Computed values

1. (101) surface of α-cristobalite SiO2 with 4.9 Q³ silanols/nm², band of the Mo-O stretch of O bonded to Mo (the lower in wavenumber of 2 such; one mode per cell) at the reacting site after the step O-SiMe3* + MoO2Cl2 → O-MoO2Cl* + SiMe3Cl (earlier: SiMe3(NMe2) binds at O-H and loses NMe2 as HNMe2), 1.6 nm² cell: r²SCAN+rVV10 (remark: the product may have lower forms) mean bond length ⟨r⟩ of the stretching bonds 1.695 Å, Cartesian interatomic force constant along the bond 47.2 eV/Å², share of the assigned vibration in the band 78 %
2. (0001)-oriented β-Si3N4 with 6.0 NH2 and 6.0 NH surface species per nm², band of the symmetric N-H stretch of NH2 bonded to Hf (the higher in wavenumber of 2 such; one mode per cell) at the reacting site before the step N-HfCl(NH2)2* + NH3 → N-Hf(NH2)3* + HCl (earlier: HfCl4 binds at N-H and loses Cl as HCl, then NH3 replaces the grafted group's Cl with NH2, releasing HCl (twice)), 1.5 nm² cell: rev-vdW-DF2 mean bond length ⟨r⟩ of the stretching bonds 1.022 Å
3. OH-terminated amorphous HfO2 (6.7 OH nm⁻²), band of the Hf-O stretch of OH bonded to Hf (2 modes per cell), 1.2 nm² cell: r²SCAN+rVV10 (remark: one small patch, and a learned potential made the glass) mean bond length ⟨r⟩ of the stretching bonds 2.013 Å, Cartesian interatomic force constant along the bond 14.3 eV/Å², share of the assigned vibration in the band 68 %
4. otherwise clean Si(111)-2×2 with adatoms, band of the Ge-H stretch of GeH bonded to three Si (one mode per cell) at the reacting site before the step Cl* + H* → HCl(g) (at an adatom and the nearest rest atom (Si-Cl and Ge-H)), 1.5 nm² cell: PBEsol mean bond length ⟨r⟩ of the stretching bonds 1.547 Å
5. Ru(0001) with 0.25 ML of O in hcp hollows, (2×2), band of the symmetric C-H stretch of CH3 bonded to C (one mode per cell) at the reacting site after the step Pt(MeCp)Me3 → Pt(MeCp)Me2* + Me*, 1.0 nm² cell: PBEsol (remark: the product may have lower forms) mean bond length ⟨r⟩ of the stretching bonds 1.104 Å
6. Mo(110) (clean), band of the symmetric C-H stretch of CH3 bonded to three Mo (one mode per cell) at the reacting site after the step GaMe3 → GaMe2* + Me*, 1.1 nm² cell: r²SCAN+rVV10 (remark: the product may have lower forms) mean bond length ⟨r⟩ of the stretching bonds 1.122 Å, Cartesian interatomic force constant along the bond 23.3 eV/Å²